First-principles data

Pd at the Σ5 (210)[001] symmetric tilt grain boundary in fcc Cu, substituting for Cu 1.1 Å from the boundary plane, one solute atom per 0.86 nm² by r²SCAN (remark: this method missed its lab check) => segregation energy ΔE_seg from a bulk Cu substitutional site (negative if bound) 0.11 eV